First-principles data

| Formula | Symmetry | Functional | Result |
|---|---|---|---|
| Ca2Pd3GaAl4 | P-4m2 | r2SCAN meta-GGA | unsigned quadrupole coupling constant (QCC) of Ga 17.3 MHz; highest-frequency Ga NQR line 8.65 MHz |
| Cu2Ge2As3P | C2 | r2SCAN meta-GGA | unsigned quadrupole coupling constant (QCC) of Ge 5.00 MHz; highest-frequency Ge NQR line 0.816 MHz; Vzz at the P nucleus -6.10 ×10²¹ V/m²; asymmetry parameter of the electric field gradient at P 0.91 |